Calculated properties

Within HSE06 ΔSCF on r2SCAN+rVV10 geometries, a surface Hf atom (bonded to 3 O and 4 F, and to O of the adsorbate; 2.1 Å below the adsorbate-free surface's top heavy atom) beside intact adsorbed MeOH on F-terminated m-HfO2(-111) (18.3 F nm⁻²) (surface concentration Γ = 0.76 nm⁻²) (remark: its lab check passed, but had no case like this; the surface is metastable, as it has a lower form; a bond of the surface opens; less sure for a transition metal in a compound) is found to have a core-level Hf 4f7/2 binding-energy shift (relative to the substrate's own line) of 1.06 eV.
A Hf atom (in Br3Hf; bonded to 3 Br, and to 2 O of the surface) of reacted HfBr4 (split into Br3Hf (on O and Si) and Br (on Si)) on dried amorphous SiO2, with strained, exposed Si and 1.4 free OH per nm² (coverage 0.69 per nm²) was studied in PBEsol ΔSCF on r2SCAN+rVV10 geometries (remark: not checked against measurements; one small patch, and a learned potential made the glass; the surface is metastable, as it has a lower form; other products may be lower; less sure for a transition metal in a compound), where its core-level Hf 4f7/2 binding-energy shift (relative to Hf bonded to 4 Br in gaseous HfBr4) equals -1.11 eV.